Simulation summary

Formula, Symmetry, Functional, E_form(RPA) normalised by the number of O atoms [eV]
orthorhombic LiSc₂O₃, Immm, derived from the RPA on formation and cohesion (on r2SCAN's orbitals), -6.34
delafossite YCuO₂, R-3m, derived from the RPA on formation and cohesion (on r2SCAN's orbitals), -5.31
orthorhombic CaSc₂O₄, Cmcm, derived from the RPA on formation and cohesion (on r2SCAN's orbitals), -6.46
orthorhombic LiMgVO₄, Cmcm, derived from the RPA on formation and cohesion (on r2SCAN's orbitals), -4.64
monoclinic Mo₂B₂O₉, Pm, derived from the RPA on formation and cohesion (on r2SCAN's orbitals), -3.04
monoclinic Ba₂LaTaO₆, C2/m, derived from the RPA on formation and cohesion (on r2SCAN's orbitals), -5.58